1. Nb4CoNi7 [P-3m1]: PET-OMat-S (machine-learned potential) Voigt–Reuss–Hill shear modulus 80.19 GPa, VRH Young's modulus 211.9 GPa, frequency of the highest optical mode at Γ in the computed cell 373.3 cm^-1, mixing energy relative to NbCo₂ and NbNi₂ in the P63/mmc structure 4.526 meV per atom, Voigt-Reuss-Hill Poisson ratio ν_VRH 0.321, polycrystalline P-wave velocity 5.828 km/s